Simulation summary

Task: estimate the rev-vdW-DF2 result for an ordered monolayer of the carboxylic acid C9H18O2 (R-COOH → RCOO* + H*, R = octyl, H* on a surface anion) on adsorbate-free monoclinic ZrO2(001) surface (3.73 molecules per nm², 1 per cell) (remark: this kind of calculation missed its lab check; includes a rearrangement of the surface).
Answer: height of the monolayer's topmost atom above that of the uncoated surface, excluding hydrogen atoms 8.3 angstrom

Task: estimate the B3LYP-D4/C-PCM result for the second transition state in the aqueous oxidation of the Si-Si bond of SiHF-Si on an edge of a ten-atom cage cut from silicon and capped with H, as on a (100) face (a cluster model of silicon) by H2O2 with F⁻ (3 further explicit waters, etchant at 1 mol/L, its parts already together, multistep oxidation; at this point: 2 H transfers).
Answer: Si–Si(leaving group) distance 2.363 angstrom and imaginary frequency magnitude 762 cm⁻¹